| formula | space group | method | enthalpy of formation [eV/atom] |
|---|---|---|---|
| Ca3ZnN4 | P4/mmm | r²SCAN | -0.68 |